DFT results

Ru(0001) (clean surface), reaction TiCl4 → TiCl4* (between the inhibitors) at a full inhibitor layer of bis(dimethylamino)dimethylsilane (bound by SiMe2(NMe2)2 → SiC6H17N2* + ½ H2; 1.9 per nm²), surface cell area 1.57 nm² by rev-vdW-DF2//r2SCAN+rVV10 (remark: not checked against measurements; other bonds change too; the inhibitors move aside, over an unknown barrier) → reaction energy (from the separated reactants to the adsorbed products) -1.88 eV
H-covered Ge(001)-2×1, reaction SiH2(g) + H* → SiH3* (insertion in a surface bond) at a surface Ge atom, 2.56 nm² cell by r2SCAN+rVV10 (remark: not checked against measurements; a structure isn't fully relaxed) → reaction energy (from the separated reactants to the product) -3.11 eV
clean Si(001)-2×1 with −1.5% in-plane biaxial strain, reaction In (adatom) + Si (top layer) → In (top layer) + Si (adatom) (an adatom's exchange into the top layer), 2.29 nm² supercell by HSE06-D3(BJ)//r2SCAN+rVV10 (remark: not checked against measurements) → reaction energy 1.07 eV
amorphous Al2O3 with 7.2 OH per nm², carrying the product of O-H* + Ru(PhEt)(Et-chd) → O-Ru(PhEt)(Et-chd·H)*, reaction Ru(PhEt)(Et-chd·H)* + H2 → Ru(Et-chd·H)(H2)* + PhEt (with further changes of bonds), 1.11 nm² cell by ωB97M-V//r2SCAN+rVV10 (remark: not checked against measurements; one patch of a glass that a learned potential made; other bonds change too; the slab has a lower form) → reaction energy (from the separated reactants to the separated products) 0.19 eV
reaction Ti(N(CH3)2)* → Ti(CH3NCH2)* + H* on Al-terminated γ-TiAl(110) by rev-vdW-DF2 (remark: this method puts whole depositions too far uphill) → reaction energy (each species adsorbed separately) -0.36 eV
cyclo[CH(SiCl$_{3}$)CHCHCHCH]* ⟶ (Cp)* + SiCl$_{3}$* on CoSi$_{2}$(110) with mixed Co/Si termination by RPBE//rev-vdW-DF2 (remark: not checked against measurements) → reaction energy (each species adsorbed separately) -0.28 eV
Si(100)-(2×1), with one H on each dimer atom, reaction MoO2Cl2 → MoO2Cl* + Cl* (opening one of the surface's Si-Si bonds), 1.18 nm² cell by r2SCAN+rVV10 (remark: not checked against measurements; other bonds change too) → reaction energy (from the separated reactants to the adsorbed products) 0.00 eV
reaction Si2Cl6* → 2 SiCl3* on Si-terminated C49-TiSi2(021) (axes a < c < b) by RPBE//rev-vdW-DF2 (remark: not checked against measurements) → reaction energy (each species adsorbed separately) -0.66 eV